DFT results

tetragonal B2NP (P-4m2)
functional: HSE
transverse acoustic velocity v_T in polycrystalline form: 8.345 km/s
Θ_D (elastic): 1337 K

rhombohedral Zn3HgBeS5 (R3m)
functional: r²SCAN
lowest zone-center optical phonon frequency (negative if imaginary): 25.10 1/cm
mean high-frequency relative permittivity: 5.879
direction-averaged n(0): 2.425

monoclinic Zn4YLa3Ca4 (Cm)
functional: r2SCAN+SOC
ΔH_f: -0.18 eV/atom

trigonal Ge6SiC (P3m1)
functional: GFN1-xTB (tight binding)
lowest zone-center optical phonon frequency (negative if imaginary): 44.20 1/cm

BaSrLa4Cd2O10 (I422)
functional: GGA-PBEsol
ΔH_f: -2.69 eV/atom

triclinic Hg2Zn2SeS3 (P1)
functional: SevenNet-0 (machine-learned potential)
atomic volume: 24.2 Å³/atom

orthorhombic CdMgTe2 (Pmc21)
functional: GGA-PBEsol
lowest zone-center optical phonon frequency (negative if imaginary): 27.11 1/cm
orientation-averaged phonon thermal conductivity at 300 K: 3.873 W/m·K
isotropic average of the lattice thermal conductivity tensor at 300 K in the absence of isotopic disorder: 3.936 W/m·K

cubic In3BN4 (P-43m)
functional: DFT-LDA
density of states within about 0.2 eV of the Fermi energy: 0.037 states/eV per atom